At the DFT (r2SCAN) level, TiSi2C3 (Pmm2) shows a formation energy of -0.23 eV/atom.
At the DFT-LDA level, rhombohedral tungsten telluride WTe₂ (R3m) (+1.5% equibiaxial strain in (0001)) shows a cell volume per atom of 24.6 Å^3/atom.
According to r²SCAN+D3(BJ), BiAlSe3 (R3m) has a lowest zone-center optical phonon frequency (negative if imaginary) of 48.33 cm⁻¹.
According to PET-OMat-S (machine-learned potential), tetragonal intermetallic Y₄Ir₃Pd (P4/mmm) (remark: without LO-TO splitting) has a highest Γ-point phonon frequency of 212 cm⁻¹.
According to SevenNet-0+D3(BJ) (machine-learned potential), monoclinic Br2 H3 I1 Se3 Th3 (Cm) has a cell volume per atom of 24.0 Å^3/atom.
At the DFT (r2SCAN) level, tetragonal strontium ruthenium iron boride SrRuFeB₂ (I4̄m2) shows a calculated band gap E_g of 0.00 eV.
At the hybrid DFT (HSE06) level, tetragonal Au2 B1 Ba1 P1 (I4mm) (remark: without LO-TO splitting) shows a highest Γ-point phonon frequency of 816 cm⁻¹.
According to DFT (PBEsol), ScNb2Mn3 (P4/mmm) has a lowest zone-center optical phonon frequency (negative if imaginary) of 84.48 cm⁻¹.